Simulation summary

Q: What does HSE06@PBE give for orthorhombic MgO$_4$SiZn [I2$_1$2$_1$2$_1$]?
A: The theoretical band gap is 5.31 eV.

Task: estimate the TPSS result for orthorhombic Ag$_3$In$_3$Sb$_2$ [Pmm2].
Answer: theoretical band gap 0.00 eV

Q: What does DFT-LDA give for hexagonal FeGeMn [P6$_3$/mmc] (-1% isotropic strain within the (0001) plane)?
A: The theoretical band gap is 0.00 eV.

Task: estimate the GGA-PBEsol result for orthorhombic Ga$_2$Pt$_2$SrTi [Imm2].
Answer: theoretical band gap 0.00 eV